- gaseous GeH3F, name: fluorogermane: binary-encounter-Bethe (BEB) theory on G0W0 levels//ωB97X-D3(BJ) (remark: not checked against measurements) total electron-impact ionization cross section Q_ion(15 eV) 0.314 Å², total electron-impact ionization cross section Q_ion(20 eV) 1.45 Å², total electron-impact ionization cross section Q_ion(30 eV) 3.28 Å², total electron-impact ionization cross section Q_ion(50 eV) 4.82 Å², total electron-impact ionization cross section Q_ion(70 eV) 5.25 Å², total electron-impact ionization cross section Q_ion(100 eV) 5.23 Å²